Simulation summary

| compound | symmetry | system | theory | substitutional energy [eV] |
|---|---|---|---|---|
| Cs2ClBr | P4/mmm | Se substituting for Cl, 1 in 8 | MACE-MPA-0 (machine-learned potential) | 2.90 |
| SiSn | P3m1 | Mg substituting for Sn (site 4 of 6), 1 in 18 | PET-OMat-S (machine-learned potential) | 1.02 |